hexagonal Zr₃Rh₂PdAl₃ (101̄0) surface in P6̄2m, No. 189, thickness t = 18.5 Å; HSE06; work function: 3.81 eV
tetragonal LaNi₂GeSb (110) surface in P4/nmm, No. 129, thickness t = 8.6 Å; TM; theoretical band gap: 0.00 eV
orthorhombic InGa₅As₃Sb₃ in Pmm2, No. 25, neutral arsenic-on-antimony antisite (site 1 of 3), relative to the pure elements, supercell of 24 atoms; r2SCAN; formation energy: -0.47 eV
BaCaZn in C2/m, (010) surface, 8.9 Å film; r²SCAN+SOC; density of states within about 0.2 eV of the Fermi level: 1.028 states/eV per atom